With HSE06, we obtain for Ga4As3SCl (Pmn21, no. 31) a theoretical least direct gap of 1.51 eV.